Calculated properties

amorphous-phase InGaZnO4, O atom (bonded to 1 In, 1 Ga and 2 Zn; 3.33 Å from the defect) at interstitial H (charge -1; as H on metal; nearest metals Zn at 1.7 Å, Zn at 1.7 Å, In at 2.6 Å, Ga at 3.3 Å and Zn at 3.3 Å) / HSE06 on r2SCAN geometries (remark: such values missed their lab check; a learned potential made the glass; usually not the lowest form at this charge) / C_Q(¹⁷O): 2.18 MHz